Computed values

Calculations on rhombohedral Zr$_2$Ti$_2$VN$_5$ (R$\bar{3}$m) with DFT-r2SCAN yield a lattice parameter along the a axis of 3.082 Å and a c-axis lattice parameter of 37.67 Å.
With DFT-r2SCAN, we obtain for monoclinic Pd$_3$Bi$_2$S$_2$ (C2/m) a lattice parameter along the a axis of 11.90 Å, a length of lattice vector b of 8.405 Å and a c-axis lattice parameter of 8.325 Å.
With r2SCAN+D3(BJ), we obtain for Bi substituting for Mo (next to 6 S) in TiMoS3Te (P3m1) (1 in 6) a lattice parameter along the a axis of 3.417 Å, a c-axis lattice parameter of 24.93 Å, an average nearest-neighbor distance at the 6-coordinate dopant site of 2.752 Å and a lattice volume change on a per-atom basis of 4.196 %.
Calculations on a Ge$_\text{As}$ center in monoclinic Cu$_3$AsSSe$_3$ (Cm) (1 in 4) with DFT-r2SCAN yield a lattice parameter along the a axis of 7.715 Å, a length of lattice vector b of 7.773 Å, a c-axis lattice parameter of 6.664 Å, an average nearest-neighbor distance at the 4-coordinate dopant site of 2.367 Å and a lattice volume change on a per-atom basis of -0.467 %.